Computed values

[harmonic transition-state theory on RPBE//rev-vdW-DF2] reaction hfac* + O* → CF3C(O)CC(CF3)O* + OH* on Ru(0001), hfac: hexafluoroacetylacetonate (remark: a much lower path may exist): log₁₀(k1/s⁻¹), forward step, per site with θ = 1 for each adsorbed reactant, T = 200 °C = -1.5, log₁₀(k1/s⁻¹), forward step, per site with θ = 1 for each adsorbed reactant, T = 300 °C = 1.2, log₁₀(k1/s⁻¹), forward step, per site with θ = 1 for each adsorbed reactant, T = 400 °C = 3.1, lg(k_rev/s⁻¹) at 300 °C, site-normalised, unit coverages = 4.4
[harmonic transition-state theory on RPBE//rev-vdW-DF2] loss of one Cl atom from adsorbed MoOCl2 to the Mo(111) surface, leaving MoOCl* and Cl*: log10 k_fwd (s⁻¹) at 200 °C = 10.1, log10 k_fwd (s⁻¹) at 300 °C = 10.6, log10 k_fwd (s⁻¹) at 400 °C = 10.9, lg(k_rev/s⁻¹) at 300 °C, site-normalised, unit coverages = 9.0